Calculated properties

When AlSb (F-43m) (-3% uniaxial strain along [111]) is calculated with WC, the calculated energy gap is 0.74 eV. Experiment gives unstrained AlSb (zincblende, F-43m) a band gap of 1.6 eV (0 K).